Q: What does LDA give for orthorhombic Hf3Zr (space group Pmm2, #25) (at 1 GPa)?
A: The density of states within about 0.2 eV of the Fermi level is 0.827 states/eV per atom and the mean Fermi velocity is 3.203 10⁵ m/s.

Q: What does PBEsol give for orthorhombic Hf2ZrNbO8 (space group Amm2, #38) (applied [001]–[010] shear of +4.5%) (remark: doubtful)?
A: The density of states within about 0.4 eV of the Fermi level is 0.299 states/eV per atom.

Task: estimate the PBE result for Ta2S5 (space group Pbam) (remark: doubtful).
Answer: hole mass (harmonic mean over directions) 0.680 m_e

Q: What does r2SCAN give for GaBN2 (space group P3m1)?
A: The mean electron effective mass is 0.49 m_e.

Task: estimate the LDA result for rhombohedral MgSnAs2 (space group R3m, #160) (remark: doubtful).
Answer: density of states within about 0.2 eV of the Fermi level 0.101 states/eV per atom

Q: What does PBEsol give for cubic LiAlMn4Se8 (space group F-43m, #216) (remark: not the ground state)?
A: The formation energy is -0.53 eV/atom.

Q: What does PBEsol give for monoclinic Mn2SO4 (space group P2/c, #13) (same cell size and shape as Zn2SO4)?
A: The largest spin moment on one atom is 4.349 μB.

Q: What does WC give for orthorhombic Ga5P2Bi3 (space group Imm2, #44)?
A: The density of states within about 0.2 eV of the Fermi level is 0.078 states/eV per atom.